DFT results

Crystal; Symmetry; System; Functional; Result; experimental value
scheelite-type NaReO4; -; -; DFT-r2SCAN; "unit-cell parameter a 5.335 Å; unit-cell parameter c 11.58 Å; volumetric mass density 5.506 g cm⁻³; average nearest-neighbor distance 1.869 Å; closest atom–atom distance 1.745 Å"; a = 5.36, c = 11.72 Å (scheelite type), density = 5.39 g/cm³ (298 K)
Ge4 Se1 Sn2 Te5; No. 156; Ag substituting for Sn (AgSn) (3-fold site), 1 in 6; DFT-PBEsol; "unit-cell parameter a 4.188 Å; unit-cell parameter c 20.67 Å; ⟨d⟩ from the doped site to its 3 NNs 2.781 Å; atomic volume change ΔΩ/Ω_0 -2.788 %"; -
Pb1 Se1 Sn1 Te1; No. 166; -; DFT-r2SCAN; "unit-cell parameter a 4.439 Å; unit-cell parameter c 43.45 Å"; -
indium gallium zinc oxide InGaZnO4; No. 160; Fe substituting for Ga (FeGa), 1 in 7; DFT-r2SCAN; "unit-cell parameter a 3.312 Å; unit-cell parameter c 25.80 Å; ⟨d⟩ from the doped site to its 5 NNs 1.960 Å; atomic volume change ΔΩ/Ω_0 0.262 %"; -
rubidium silver bromide RbAg3Br6; No. 1; -; DFT-r2SCAN; "unit-cell parameter a 7.299 Å; unit-cell edge length b 7.304 Å; unit-cell parameter c 7.357 Å"; -
alpha-Sr2VO4; No. 139; Ga substituting for vanadium (Ga(V)), 1 in 5; DFT-r2SCAN; "unit-cell parameter a 3.817 Å; unit-cell parameter c 12.59 Å; ⟨d⟩ from the doped site to its 6 NNs 1.980 Å; atomic volume change ΔΩ/Ω_0 0.341 %"; -
Ag2 Mg1 Se4 Si1; No. 121; Cu substituting for Ag (CuAg), 10% Cu; DFT-HSE06; "unit-cell parameter a 5.771 Å; unit-cell parameter c 11.99 Å; ⟨d⟩ from the doped site to its 4 NNs 2.470 Å; atomic volume change ΔΩ/Ω_0 -1.253 %"; -
neptunium copper germanide NpCu2Ge2; No. 139; Mn substituting for Cu (MnCu), 1 in 10; DFT-PBEsol; "unit-cell parameter a 4.000 Å; unit-cell parameter c 10.21 Å; ⟨d⟩ from the doped site to its 4 NNs 2.389 Å; atomic volume change ΔΩ/Ω_0 0.129 %"; -
SrHfPt; P4/nmm; -; DFT-r2SCAN; "unit-cell parameter a 4.693 Å; unit-cell parameter c 7.395 Å"; -
TiCl2; -; Zr substituting for Ti in a sheet, 1 in 12; DFT-r2SCAN; "unit-cell parameter a 3.279 Å; height difference Δz between the highest and lowest atoms 3.257 Å; ⟨d⟩ from the doped site to its 6 NNs 2.549 Å; per-atom area change ΔA/A_0 0.841 %"; -
C1 N3 Ti4; No. 65; -; DFT-r2SCAN; "unit-cell parameter a 6.028 Å; unit-cell edge length b 8.531 Å; unit-cell parameter c 3.011 Å"; -
Ti4C3S; P63/mmc; N substituting for C (site 2 of 2), 5.56% N; DFT-r2SCAN; "unit-cell parameter a 3.137 Å; unit-cell parameter c 21.14 Å; ⟨d⟩ from the doped site to its 6 NNs 2.162 Å; atomic volume change ΔΩ/Ω_0 -0.256 %"; -
strontium palladium fluoride SrPdF5; No. 15; Au substituting for Pd (AuPd), 25% Au; DFT-PBEsol; "unit-cell parameter a 9.569 Å; unit-cell edge length b 6.541 Å; unit-cell parameter c 8.606 Å; ⟨d⟩ from the doped site to its 6 NNs 2.166 Å; atomic volume change ΔΩ/Ω_0 2.922 %"; -
In1 S1 Sb1; No. 6; -; HSE06+D3; "unit-cell parameter a 6.555 Å; unit-cell edge length b 3.978 Å; unit-cell parameter c 7.538 Å; volumetric mass density 4.731 g cm⁻³; average nearest-neighbor distance 2.615 Å; mean separation ⟨d⟩ between sulfur and its 3 closest neighbors 2.527 Å"; -
beryllium phosphide BeP2; No. 15; -; DFT-HSE06; "unit-cell parameter a 10.01 Å; unit-cell edge length b 10.01 Å; unit-cell parameter c 7.900 Å; angle β between the conventional lattice vectors a and c 108.4 °"; -
cadmium gallium phosphide Cd4GaP7; No. 1; far pair; DFT-HSE06; "unit-cell parameter a 7.473 Å; unit-cell edge length b 7.674 Å; unit-cell parameter c 10.13 Å; d_min(Ga–Ga) 3.965 Å"; -
tin sulfide SnS2; No. 166; Mg substituting for Sn (MgSn) (site 1 of 2), 1 in 12; r2SCAN+rVV10; "unit-cell parameter a 3.657 Å; unit-cell parameter c 53.00 Å; ⟨d⟩ from the doped site to its 6 NNs 2.584 Å; atomic volume change ΔΩ/Ω_0 -1.504 %"; -
Sr2ZnTeO6; C2/m; In substituting for Zn, 1 in 4; DFT-r2SCAN; "unit-cell parameter a 9.812 Å; unit-cell edge length b 5.666 Å; unit-cell parameter c 5.722 Å; ⟨d⟩ from the doped site to its 6 NNs 2.129 Å; atomic volume change ΔΩ/Ω_0 3.063 %"; -
cesium potassium gold antimonide CsK2Au3Sb2; No. 166; Rb substituting for Cs (RbCs), 1 in 4; DFT-r2SCAN; "unit-cell parameter a 6.400 Å; unit-cell parameter c 21.86 Å; ⟨d⟩ from the doped site to its 18 NNs 4.093 Å; atomic volume change ΔΩ/Ω_0 -0.795 %"; -
VNi2Zn intermetallic; No. 123; -; DFT-r2SCAN; "unit-cell parameter a 2.565 Å; unit-cell parameter c 7.040 Å"; -
potassium lanthanum indium chloride KLaIn2Cl6; No. 146; S substituting for Cl (SCl) (site 2 of 2), 1 in 18; DFT-PBEsol; "unit-cell parameter a 7.643 Å; unit-cell parameter c 19.85 Å; ⟨d⟩ from the doped site to its 4 NNs 2.834 Å; atomic volume change ΔΩ/Ω_0 -1.339 %"; -
calcium germanide Ca5Ge3; No. 140; Sb substituting for Ge (SbGe) (8-fold site), 1 in 12; DFT-r2SCAN; "unit-cell parameter a 7.715 Å; unit-cell parameter c 14.82 Å; ⟨d⟩ from the doped site to its 8 NNs 3.373 Å; atomic volume change ΔΩ/Ω_0 0.719 %"; -
Cu1 La3 S7 Si1; No. 173; Cl substituting for S (ClS) (site 3 of 3), 1 in 28; DFT-r2SCAN; "unit-cell parameter a 10.41 Å; unit-cell parameter c 5.813 Å; average nearest-neighbor distance at the doped site 2.257 Å; atomic volume change ΔΩ/Ω_0 0.187 %"; -
TaIr intermetallic; No. 51; Pb substituting for Ir (PbIr) (site 2 of 2), 1 in 12; DFT-r2SCAN; "unit-cell parameter a 13.86 Å; unit-cell edge length b 2.864 Å; unit-cell parameter c 4.885 Å; ⟨d⟩ from the doped site to its 12 NNs 2.883 Å; atomic volume change ΔΩ/Ω_0 1.924 %"; -